Relaxed structures from a DFT study of Ge on Al's site at the Al core of the 30° Shockley partial in AlSb (F-43m)

They can include metastable forms and reference structures, such as a clean host or a free molecule. Learned potentials proposed many of the starting structures, and made any amorphous part.

The defect in the dipole's cell (Al287GeSb288, charge +1), relaxed in r2SCAN:
576
Lattice="23.3494 -21.4254 1.0394 22.1577 21.4254 -0.9375 0 0 17.4789" pbc="T T T"
Sb 13.611 10.249 -0.399
Al 16.152 11.134 -0.265
Al 31.293 11.138 -0.328
Sb 18.729 6.685 -0.212
Sb 26.306 6.671 -0.179
Al 21.258 7.564 -0.176
Al 28.818 7.558 -0.235
Sb 21.228 10.239 -0.19
Sb 28.788 10.228 -0.241
Al 23.753 11.123 -0.185
Sb 16.18 13.819 -0.238
Al 18.721 14.699 -0.158
Al 26.272 14.688 -0.179
Al 18.799 4.013 -0.139
Al 26.378 4 -0.117
Sb 23.754 13.799 -0.145
Sb 18.788 17.377 -0.063
Sb 26.298 17.363 -0.095
Al 23.999 0.435 0.04
Al 16.573 0.456 0.047
Al 21.327 18.284 -0.038
Sb 14.118 -0.489 0.136
Al 14.142 -3.171 0.3
Al 29.274 -3.116 0.256
Sb 31.913 -7.559 0.422
Sb 34.474 -3.91 0.424
Al 11.685 -6.869 0.5
Al 34.445 -6.62 0.525
Sb 11.712 -4.239 0.508
Sb 9.136 -7.633 0.643
Al 6.643 -3.153 0.773
Al 37.033 -3.067 0.917
Sb 6.694 -0.459 0.933
Al 4.246 0.485 1.046
Sb 44.881 -0.459 1.161
Al 42.38 0.451 1.228
Sb 4.609 3.141 1.322
Sb 37.191 -0.409 1.388
Al 7.177 4.011 1.395
Sb 7.238 6.691 1.496
Al 37.577 4.094 1.63
Sb 37.622 6.75 1.661
Al 9.789 7.547 1.702
Sb 12.44 3.073 1.826
Sb 35.078 3.252 1.822
Al 32.591 7.604 1.798
Sb 32.572 10.266 1.825
Al 12.343 11.17 1.761
Sb 14.91 6.682 1.868
Sb 30.094 6.679 1.936
Sb 17.427 10.25 1.934
Sb 10.435 -0.671 1.997
Al 14.967 4.005 1.952
Al 30.152 4.007 2.011
Sb 22.524 6.672 2.017
Al 17.446 7.571 1.958
Al 25.044 7.558 2.008
Sb 25.011 10.23 1.996
Al 19.961 11.131 1.992
Al 27.529 11.115 1.953
Sb 19.976 13.809 2.031
Sb 27.52 13.785 1.988
Al 22.504 14.699 2.049
Sb 32.749 -0.454 2.123
Sb 20.075 3.115 2.068
Sb 27.651 3.107 2.067
Al 22.596 4 2.081
Sb 22.556 17.376 2.142
Al 25.081 18.282 2.117
Sb 25.311 -0.458 2.214
Al 20.239 0.447 2.244
Al 27.823 0.437 2.174
Sb 17.732 -0.45 2.292
Al 12.82 0.446 2.253
Sb 20.399 -18.296 2.399
Al 22.921 -17.389 2.36
Sb 22.992 -14.714 2.442
Al 22.993 -6.687 2.448
Sb 22.932 -4.013 2.374
Al 17.878 -3.123 2.404
Al 25.453 -3.128 2.38
Al 17.977 -13.799 2.509
Al 25.521 -13.823 2.452
Sb 17.979 -11.131 2.534
Sb 25.547 -11.146 2.483
Al 28.079 -10.261 2.53
Al 20.497 -10.245 2.485
Sb 20.473 -7.573 2.466
Sb 28.073 -7.583 2.5
Al 15.421 -6.707 2.55
Sb 15.378 -4.033 2.499
Sb 30.565 -4.013 2.481
Al 33.089 -3.081 2.534
Al 30.605 -6.691 2.582
Al 10.399 -3.286 2.62
Al 35.058 0.716 2.636
Sb 33.165 -11.18 2.689
Al 12.936 -10.29 2.674
Sb 12.922 -7.628 2.71
Sb 35.716 -7.556 2.742
Al 7.874 -6.759 2.842
Sb 7.886 -4.095 2.906
Al 38.265 -6.703 2.981
Al 8.16 0.456 3.002
Sb 38.327 -4.023 3.076
Al 40.888 -3.143 3.173
Sb 3.069 -0.461 3.236
Al 0.575 0.459 3.3
Sb 41.148 -0.473 3.403
Al 38.657 0.405 3.52
Sb 8.501 3.082 3.563
Sb 38.803 3.105 3.757
Al 11.078 3.91 3.943
Sb 11.074 6.615 3.916
Al 36.367 7.617 3.865
Al 33.864 4.181 4.012
Sb 33.831 6.817 3.996
Al 13.608 7.552 4.029
Sb 13.611 10.248 3.971
Al 31.312 11.129 4.034
Al 28.832 7.568 4.127
Sb 28.798 10.239 4.125
Al 16.15 11.136 4.109
Sb 16.172 13.821 4.141
Sb 16.254 3.112 4.178
Sb 31.425 3.107 4.177
Al 18.789 4.003 4.233
Al 26.384 3.998 4.247
Sb 18.722 6.678 4.158
Sb 26.319 6.671 4.187
Al 21.252 7.562 4.194
Sb 21.229 10.238 4.177
Al 23.754 11.127 4.184
Sb 23.765 13.804 4.221
Al 18.713 14.699 4.22
Al 26.286 14.697 4.189
Al 31.514 0.413 4.328
Sb 23.875 3.108 4.274
Sb 18.77 17.376 4.322
Sb 26.339 17.377 4.27
Al 21.307 18.281 4.341
Sb 21.542 -0.453 4.415
Sb 29.02 -0.463 4.408
Al 16.408 0.449 4.444
Al 24.047 0.439 4.393
Sb 24.162 -18.29 4.539
Al 19.147 -17.394 4.601
Al 26.701 -17.386 4.553
Sb 26.78 -14.71 4.641
Al 21.735 -13.82 4.636
Sb 24.259 -7.58 4.643
Sb 19.152 -4.018 4.585
Sb 26.73 -4.024 4.588
Al 21.663 -3.124 4.551
Al 29.253 -3.125 4.629
Sb 13.879 -0.471 4.563
Sb 19.216 -14.716 4.676
Al 29.32 -13.826 4.71
Sb 21.751 -11.143 4.667
Sb 29.359 -11.142 4.729
Al 16.722 -10.251 4.731
Al 24.276 -10.255 4.664
Sb 16.7 -7.583 4.719
Al 19.211 -6.689 4.653
Al 26.787 -6.699 4.671
Al 14.099 -3.141 4.673
Sb 14.216 -11.155 4.828
Al 31.899 -10.255 4.849
Sb 31.916 -7.559 4.79
Sb 34.483 -3.909 4.78
Al 11.626 -6.698 4.877
Al 34.449 -6.617 4.89
Sb 11.591 -4.001 4.892
Sb 9.133 -7.627 5.009
Al 6.708 -3.158 5.137
Sb 6.969 -0.474 5.242
Al 35.113 0.717 5.248
Al 37.064 -3.101 5.262
Al 4.439 0.454 5.375
Sb 44.814 -0.462 5.566
Al 42.318 0.452 5.645
Sb 37.424 -0.474 5.728
Sb 4.638 3.126 5.68
Al 7.195 4.001 5.745
Sb 7.248 6.684 5.852
Al 37.605 4.091 5.957
Sb 37.631 6.749 6.026
Sb 35.118 3.234 6.138
Al 9.795 7.546 6.064
Al 12.343 11.171 6.13
Sb 12.399 3.047 6.218
Sb 14.898 6.663 6.242
Al 32.58 7.625 6.209
Sb 32.568 10.282 6.216
Al 14.944 3.979 6.331
Al 30.143 4.012 6.339
Sb 30.087 6.685 6.308
Al 17.437 7.558 6.329
Sb 17.425 10.239 6.302
Al 27.528 11.111 6.321
Sb 20.081 3.115 6.433
Sb 27.643 3.107 6.439
Al 22.6 4 6.447
Sb 22.527 6.672 6.383
Al 25.047 7.556 6.37
Sb 25.011 10.228 6.363
Al 19.96 11.123 6.36
Sb 19.981 13.801 6.396
Sb 27.515 13.78 6.362
Al 22.509 14.696 6.414
Sb 32.956 -0.395 6.471
Sb 22.567 17.373 6.501
Al 25.091 18.286 6.472
Sb 17.762 -0.456 6.592
Sb 25.276 -0.462 6.612
Al 20.262 0.447 6.574
Al 27.774 0.436 6.581
Al 22.91 -17.388 6.734
Sb 20.384 -18.295 6.773
Sb 22.988 -14.712 6.814
Al 25.515 -13.815 6.825
Sb 20.47 -7.573 6.843
Al 22.99 -6.689 6.823
Sb 15.381 -4.038 6.84
Sb 22.926 -4.016 6.752
Sb 30.587 -3.993 6.842
Al 17.881 -3.127 6.758
Al 25.445 -3.131 6.753
Al 12.665 0.427 6.805
Al 17.982 -13.797 6.874
Sb 17.981 -11.129 6.908
Sb 25.547 -11.139 6.852
Al 28.082 -10.254 6.903
Al 20.497 -10.245 6.857
Sb 28.081 -7.574 6.87
Al 15.427 -6.71 6.905
Al 30.615 -6.677 6.947
Al 33.115 -3.046 6.884
Al 12.935 -10.29 7.011
Sb 12.925 -7.63 7.006
Sb 33.167 -11.182 7.057
Sb 35.711 -7.555 7.113
Al 7.869 -6.772 7.218
Al 10.374 -3.281 7.194
Sb 7.864 -4.11 7.311
Al 38.257 -6.699 7.363
Sb 38.304 -4.014 7.471
Sb 3.12 -0.454 7.532
Al 40.865 -3.134 7.556
Al 0.623 0.459 7.62
Al 7.999 0.484 7.557
Sb 10.368 -0.664 7.809
Sb 41.047 -0.456 7.83
Al 38.547 0.486 7.969
Sb 8.462 3.112 7.955
Sb 38.787 3.155 8.136
Al 36.364 7.622 8.226
Al 11.055 3.925 8.325
Al 33.861 4.053 8.346
Sb 11.065 6.625 8.289
Sb 13.612 10.248 8.338
Sb 33.858 6.724 8.359
Al 13.604 7.553 8.398
Al 31.293 11.138 8.409
Sb 16.276 3.113 8.544
Sb 31.387 3.138 8.536
Sb 18.729 6.684 8.527
Al 28.819 7.559 8.498
Sb 21.229 10.238 8.548
Sb 28.788 10.229 8.497
Al 16.153 11.13 8.477
Sb 16.183 13.814 8.506
Al 31.608 0.48 8.609
Sb 23.867 3.106 8.646
Al 18.799 4.012 8.599
Al 26.377 4 8.616
Sb 26.306 6.671 8.559
Al 21.258 7.564 8.562
Al 23.754 11.123 8.553
Sb 23.755 13.798 8.593
Al 18.723 14.696 8.583
Al 26.273 14.688 8.559
Sb 26.299 17.363 8.643
Sb 29.105 -0.453 8.748
Sb 18.792 17.373 8.676
Al 21.331 18.282 8.704
Sb 21.488 -0.453 8.797
Al 23.998 0.435 8.776
Al 16.573 0.456 8.786
Sb 24.176 -18.29 8.899
Al 26.713 -17.389 8.909
Al 21.647 -3.123 8.922
Sb 14.118 -0.489 8.875
Al 19.151 -17.388 8.978
Sb 19.215 -14.712 9.047
Sb 26.785 -14.712 9.001
Al 21.736 -13.818 9.008
Sb 21.756 -11.142 9.037
Al 24.28 -10.253 9.036
Sb 24.266 -7.577 9.012
Al 19.197 -6.687 9.025
Al 26.794 -6.692 9.039
Sb 19.134 -4.014 8.957
Sb 26.74 -4.016 8.955
Al 14.142 -3.17 9.039
Al 29.267 -3.121 8.989
Al 29.327 -13.837 9.072
Sb 29.36 -11.151 9.096
Al 16.71 -10.252 9.101
Sb 16.682 -7.58 9.093
Sb 14.192 -11.135 9.198
Al 31.899 -10.261 9.217
Sb 31.91 -7.564 9.16
Al 11.685 -6.868 9.24
Sb 11.712 -4.239 9.248
Sb 34.459 -3.913 9.151
Al 34.442 -6.622 9.262
Sb 9.136 -7.633 9.381
Al 6.644 -3.153 9.511
Al 37.017 -3.081 9.653
Sb 6.695 -0.46 9.672
Al 4.247 0.485 9.785
Sb 44.893 -0.462 9.91
Al 42.395 0.45 9.976
Sb 37.193 -0.412 10.133
Sb 4.609 3.141 10.061
Al 7.177 4.011 10.135
Sb 7.238 6.691 10.235
Al 37.597 4.095 10.354
Sb 37.624 6.751 10.394
Al 9.79 7.546 10.441
Al 32.582 7.621 10.54
Al 12.344 11.166 10.499
Sb 12.44 3.072 10.565
Sb 35.082 3.279 10.567
Sb 14.91 6.682 10.607
Sb 32.568 10.279 10.571
Sb 10.436 -0.671 10.735
Al 14.967 4.004 10.691
Al 30.14 4.017 10.732
Sb 30.088 6.688 10.676
Al 17.447 7.568 10.698
Al 25.043 7.558 10.744
Sb 17.429 10.246 10.674
Sb 25.011 10.23 10.735
Al 19.963 11.128 10.731
Al 27.528 11.115 10.69
Sb 27.52 13.786 10.727
Sb 20.074 3.115 10.807
Sb 27.643 3.109 10.806
Al 22.595 4 10.819
Sb 22.524 6.672 10.755
Sb 19.979 13.806 10.77
Al 22.507 14.697 10.789
Sb 32.73 -0.464 10.873
Al 27.805 0.439 10.913
Sb 22.56 17.373 10.882
Al 25.084 18.281 10.856
Sb 17.731 -0.45 11.031
Sb 25.299 -0.459 10.957
Al 12.821 0.446 10.992
Al 20.238 0.447 10.983
Sb 20.406 -18.297 11.135
Al 22.927 -17.388 11.099
Sb 22.93 -4.014 11.115
Al 17.878 -3.123 11.143
Al 25.45 -3.129 11.12
Sb 22.994 -14.713 11.182
Al 17.98 -13.799 11.245
Al 25.522 -13.823 11.192
Sb 25.547 -11.146 11.222
Al 20.497 -10.246 11.224
Sb 20.472 -7.574 11.206
Sb 28.072 -7.583 11.24
Al 22.992 -6.687 11.189
Sb 15.378 -4.032 11.239
Sb 30.559 -4.015 11.218
Sb 17.979 -11.131 11.273
Al 28.08 -10.262 11.27
Al 15.421 -6.706 11.29
Al 30.605 -6.695 11.319
Al 33.086 -3.098 11.269
Al 35.031 0.73 11.283
Sb 33.166 -11.181 11.429
Al 12.936 -10.287 11.414
Al 10.399 -3.285 11.359
Sb 12.922 -7.626 11.45
Sb 35.718 -7.56 11.477
Al 7.874 -6.758 11.581
Sb 7.886 -4.094 11.645
Al 38.265 -6.705 11.721
Al 8.161 0.456 11.741
Sb 38.325 -4.019 11.812
Al 40.892 -3.151 11.911
Sb 3.077 -0.462 11.979
Al 0.585 0.459 12.043
Sb 41.148 -0.48 12.149
Al 38.666 0.42 12.248
Sb 8.501 3.082 12.303
Sb 38.823 3.111 12.483
Al 36.37 7.616 12.599
Al 11.078 3.909 12.683
Al 33.835 4.2 12.732
Sb 11.074 6.614 12.656
Sb 33.829 6.831 12.738
Sb 13.612 10.247 12.71
Al 13.609 7.551 12.768
Al 16.151 11.135 12.848
Al 31.308 11.137 12.777
Sb 16.254 3.112 12.917
Sb 31.403 3.125 12.91
Sb 18.722 6.676 12.899
Sb 26.315 6.674 12.927
Al 21.252 7.561 12.934
Al 28.825 7.573 12.867
Sb 21.229 10.237 12.918
Sb 28.795 10.242 12.866
Al 23.755 11.126 12.924
Sb 16.175 13.821 12.879
Al 26.288 14.696 12.929
Al 31.479 0.439 13.043
Sb 23.87 3.109 13.013
Al 18.789 4.002 12.973
Al 26.378 4.002 12.985
Sb 23.766 13.803 12.962
Al 18.716 14.696 12.959
Sb 26.341 17.376 13.01
Sb 29.002 -0.464 13.15
Al 24.039 0.44 13.135
Sb 18.774 17.373 13.06
Al 21.311 18.28 13.08
Sb 21.536 -0.454 13.156
Al 16.407 0.449 13.184
Sb 24.166 -18.289 13.28
Al 19.17 -17.39 13.338
Al 26.704 -17.385 13.294
Sb 19.151 -4.019 13.325
Sb 26.73 -4.023 13.329
Al 21.661 -3.124 13.291
Sb 13.878 -0.47 13.302
Sb 19.218 -14.714 13.414
Sb 26.781 -14.709 13.381
Al 21.738 -13.818 13.375
Al 29.321 -13.825 13.45
Sb 21.753 -11.142 13.406
Al 24.278 -10.254 13.404
Sb 24.26 -7.578 13.383
Al 19.21 -6.69 13.393
Al 26.789 -6.697 13.411
Al 14.099 -3.14 13.413
Al 29.255 -3.126 13.368
Sb 29.359 -11.141 13.469
Al 16.722 -10.253 13.47
Sb 16.699 -7.585 13.459
Sb 31.916 -7.559 13.529
Sb 34.481 -3.924 13.511
Sb 14.215 -11.157 13.568
Al 31.9 -10.257 13.589
Al 11.626 -6.696 13.617
Al 34.453 -6.635 13.629
Sb 11.591 -3.999 13.632
Sb 9.13 -7.621 13.751
Al 6.709 -3.158 13.877
Ge 35.087 0.736 13.902
Al 37.046 -3.109 13.992
Sb 6.973 -0.475 13.982
Al 4.444 0.454 14.117
Sb 44.815 -0.463 14.304
Al 42.322 0.456 14.385
Sb 4.639 3.126 14.421
Sb 37.387 -0.446 14.457
Al 7.196 4.002 14.484
Sb 7.249 6.684 14.592
Al 37.637 4.074 14.689
Sb 35.121 3.235 14.839
Sb 37.622 6.735 14.764
Al 9.796 7.546 14.804
Al 12.345 11.169 14.87
Sb 12.399 3.047 14.958
Sb 14.898 6.663 14.982
Sb 30.082 6.691 15.048
Al 32.574 7.63 14.952
Sb 17.426 10.239 15.041
Sb 32.566 10.286 14.956
Al 14.945 3.979 15.071
Al 30.13 4.02 15.083
Sb 22.526 6.672 15.124
Al 17.437 7.558 15.069
Al 25.045 7.557 15.112
Sb 25.01 10.229 15.104
Al 19.961 11.123 15.1
Al 27.527 11.111 15.063
Sb 19.982 13.801 15.137
Sb 27.515 13.78 15.103
Sb 32.953 -0.388 15.156
Sb 20.08 3.115 15.174
Sb 27.635 3.11 15.178
Al 22.6 4 15.189
Al 22.51 14.696 15.154
Sb 22.568 17.373 15.241
Al 25.092 18.286 15.211
Sb 17.761 -0.456 15.333
Al 20.26 0.447 15.316
Al 27.765 0.44 15.325
Sb 25.269 -0.463 15.351
Sb 20.389 -18.293 15.515
Al 22.916 -17.385 15.475
Sb 22.925 -4.017 15.491
Al 17.88 -3.127 15.498
Al 25.444 -3.131 15.495
Al 12.665 0.428 15.545
Sb 22.99 -14.709 15.554
Al 17.979 -13.806 15.613
Al 25.518 -13.811 15.564
Sb 17.977 -11.136 15.647
Sb 25.552 -11.133 15.592
Al 20.495 -10.249 15.597
Al 28.087 -10.246 15.642
Sb 20.468 -7.576 15.582
Sb 28.09 -7.562 15.609
Al 15.427 -6.711 15.645
Al 22.989 -6.69 15.563
Sb 15.38 -4.038 15.579
Sb 30.604 -3.969 15.583
Al 33.154 -3.059 15.631
Sb 12.925 -7.631 15.745
Al 30.628 -6.664 15.688
Sb 33.168 -11.181 15.797
Al 12.935 -10.291 15.751
Sb 35.714 -7.557 15.855
Al 10.373 -3.281 15.935
Al 7.868 -6.769 15.961
Al 38.258 -6.692 16.095
Sb 7.864 -4.109 16.052
Sb 38.304 -4.003 16.202
Al 40.867 -3.134 16.29
Sb 3.121 -0.454 16.27
Al 8 0.484 16.298
Al 0.624 0.46 16.358
Sb 41.023 -0.452 16.549
Sb 10.369 -0.664 16.551
Al 38.524 0.502 16.733
Sb 8.462 3.112 16.694
Sb 38.787 3.165 16.889
Sb 11.065 6.625 17.029
Al 36.366 7.616 16.97
Al 11.055 3.925 17.065
Al 33.862 4.027 17.105
Sb 33.864 6.704 17.079
Al 13.604 7.554 17.138
Sb 16.276 3.113 17.284
Sb 31.38 3.141 17.272
Al 31.629 0.491 17.368
Sb 23.867 3.106 17.387
Sb 21.489 -0.453 17.538
Sb 29.12 -0.45 17.471
Sb 24.176 -18.289 17.64
Al 26.714 -17.388 17.649
Al 19.154 -17.385 17.72
Sb 26.786 -14.711 17.741
Al 21.735 -13.817 17.747
Sb 19.133 -4.015 17.696
Sb 26.746 -4.012 17.694
Al 21.646 -3.124 17.662
Sb 19.214 -14.71 17.788
Al 29.328 -13.835 17.812
Sb 21.756 -11.141 17.776
Sb 29.361 -11.149 17.836
Al 16.709 -10.255 17.84
Al 24.281 -10.251 17.775
Sb 16.681 -7.583 17.832
Sb 24.269 -7.575 17.751
Al 19.196 -6.689 17.764
Al 26.797 -6.689 17.779
Sb 14.192 -11.141 17.935
Al 31.9 -10.257 17.956
